Calculated properties

Formula & Space group & Theory & Atomic volume [Å³/atom] \\
\hline
Ga18PdLa6Ca5O6S36 & P1 & HSE06 & 22 \\
SnSr3Te4 & R3m & r²SCAN+rVV10 & 36 \\